Calculated properties

Crystal & Symmetry & Theory & Formation energy [eV per atom] \\
\hline
LaTa2B2C & I4/mmm & r²SCAN & -0.24 \\
Sn$_2$Sb$_2$Te$_5$ & P3m1 & rev-vdW-DF2 & -0.19 \\